DFT results

SrCdO₂ [P3₁21] by r²SCAN (remark: without LO-TO splitting) => ω_max(Γ) 538 cm⁻¹
NiCu4 [I4/m] by PET-OMat-S (machine-learned potential) (remark: without LO-TO splitting) => ω_max(Γ) 238 cm⁻¹
Hg₂Zn₃S₄Se [I4̄m2] by GGA-PBEsol (remark: without LO-TO splitting) => ω_max(Γ) 308 cm⁻¹
Cs2BaMnBr6 [P-3m1] by PET-OMat-S (machine-learned potential) (remark: without LO-TO splitting) => ω_max(Γ) 166 cm⁻¹
Ag3VS2Te2 [Cmm2] by PET-MAD-S 1.6 (machine-learned potential) (remark: without LO-TO splitting) => ω_max(Γ) 418 cm⁻¹
Fe₂GaV [Fm3̄m], -0.75% (001) biaxial strain by HSE (remark: without LO-TO splitting) => ω_max(Γ) 339 cm⁻¹
K₂AcSbSe₄ [P2/m] by PET-OMat-S (machine-learned potential) (remark: without LO-TO splitting) => ω_max(Γ) 159 cm⁻¹
C54 TiGe2 [Fddd], -1.5% uniaxial strain along [001] by HSE03 (remark: without LO-TO splitting) => ω_max(Γ) 335 cm⁻¹